Simulation summary

crystal, space group, case, theory, calculated energy band gap [eV], lab value
orthorhombic Rb2AuBi, Cmcm, -, PBE0, 2.1, -
rhombohedral RbAuF6, R-3, (0001) plane strained biaxially by +1%, rSCAN, 2.9, -
wurtzite HgS, P63mc, -, HSE06 hybrid DFT, 0.5, HgS (P3121): band gap 2.1 eV (red form)
monoclinic C14H8Se2, P21/c, -, evGW@r²SCAN, 4.8, -
orthorhombic Pd3Au4, Immm, -, MVS, 0.0, -
tetragonal LiSr2CuO4, P4/mmm, keeping the LiSr2AgO4 lattice, B3PW91, 2.0, -
cubic WAl12, Im-3, -, PBEsol+SOC, 0.0, -
triclinic C10H2CuF12O4, P-1, at 4 GPa, optB86b-vdW, 0.9, -